Simulation summary

r²SCAN+rVV10 run on wurtzite-type AlN(0001) layer contacted on both sides by grounded IrAl(110) electrodes, 8 cation planes thick, CsCl-type IrAl strained to fit the film, abrupt single-domain model, polarized from bottom to top, with one N vacancy in the outermost layer at the bottom interface, one per 83 Å², neutral cell (remark: not checked against measurements; the electrode is strained by up to 5.8%; an electrode reconstructed) finished: distance from the emptied site to the nearest N (after relaxation) = 2.84 Å, distance from the emptied site to the nearest Ir (after relaxation) = 1.49 Å, distance from the emptied site to the nearest Al (after relaxation) = 1.63 Å